First-principles data

The (100) surface plane of B19 NbPt (film thickness 4.6 Å) was studied in HSE06 (remark: doubtful: it includes the strain energy of another functional's geometry), where its surface energy equals 2.29 J/m².
Within PBEsol, the (111) surface plane of Rb2ReI6 (space group Fm-3m, cubic) (film thickness 13.0 Å) (remark: not the ground state) is found to have a surface energy of 0.06 J/m².
The (100) surface of Ru6Pt (space group C2/m) (4.4 Å film) was studied in vdW-DF (remark: doubtful: it includes the strain energy of another functional's geometry), where its surface energy equals 2.44 J/m².
The (110) surface plane of ErPd2In (space group Fm-3m, cubic) (film thickness 4.7 Å) was studied in BEEF-vdW (remark: doubtful: it includes the strain energy of another functional's geometry), where its surface energy equals 0.71 J/m².
The (110) surface of YSc2Ni3 (space group P4/mmm) (6.8 Å film) was studied in r2SCAN, where its surface energy equals 1.33 J/m².
The (100) surface plane of CoAlGe (space group P4/nmm, tetragonal) (film thickness 7.8 Å) was studied in optB86b-vdW (remark: doubtful: it includes the strain energy of another functional's geometry), where its surface energy equals 1.59 J/m².
Within SCAN+rVV10, the (110) surface of HfZn8 (space group I4/mmm) (11.7 Å film) (remark: doubtful: it includes the strain energy of another functional's geometry) is found to have a surface energy of 1.35 J/m².
Within WC, the (110) surface plane of Ag7In3 (space group C2/m, monoclinic) (film thickness 8.1 Å) (remark: doubtful: it includes the strain energy of another functional's geometry) is found to have a surface energy of 1.09 J/m².
Within HSE06, the (100) surface plane of mercury(II) sulfide (HgS) (space group Pmmn, orthorhombic) (film thickness 4.2 Å) is found to have a surface energy of 0.13 J/m².
The (010) surface plane of ferrous tantalate (FeTa2O6) (space group C2/m, monoclinic) (film thickness 5.6 Å) was studied in HSE06, where its surface energy equals 1.03 J/m².
Within r2SCAN, the (100) surface of TaRhNiCu (space group I-4m2) (7.6 Å film) is found to have a surface energy of 2.73 J/m².
Within PBEsol, the (100) surface plane of Pt5NiGeSi2 (space group I-4m2, tetragonal) (film thickness 7.8 Å) is found to have a surface energy of 1.59 J/m².
Within r2SCAN+SOC, the (110) surface plane of ScPtPdIn (space group F-43m, cubic) (film thickness 6.9 Å) (remark: doubtful: it includes the strain energy of another functional's geometry) is found to have a surface energy of 1.25 J/m².
The (100) surface of SrRh2Ga2 (space group I4/mmm) (6.5 Å film) was studied in r2SCAN, where its surface energy equals 1.42 J/m².
The (001) surface plane of HfZrSn (space group Pnma, orthorhombic) (film thickness 13.6 Å) was studied in HSE06 (remark: doubtful: it includes the strain energy of another functional's geometry), where its surface energy equals 1.83 J/m².
The (11-20) surface plane of CrTiHfN3 (space group P3m1, trigonal) (film thickness 6.1 Å) was studied in MACE-MPA-0 (machine-learned potential) (remark: not the ground state), where its surface energy equals 2.22 J/m².